With r2SCAN with semicore states, we obtain for an O atom (bonded to 1 In and 2 Ga at 1.84 to 2.11 Å) (the lower in coupling of 2 such) in amorphous InGaZnO4 of low density (5.24 g/cm³) (defect-free, quenched sample 1) (remark: such values missed their lab check; a learned potential made the glass) a quadrupole coupling C_Q of ¹⁷O of -5.01 MHz.